Calculated properties

the (11-20) rhombohedral W4C3 surface in R-3m, #166 (film thickness 4.5 Å) was studied in DFT-PBEsol, where its surface energy equals 2.9 J/m². Within PET-OMAD-S (machine-learned potential), the (10-10) hexagonal Ti3Zr3GeSi2 surface in P-62m, #189 (film thickness 12.2 Å) is found to have a surface energy of 2.2 J/m².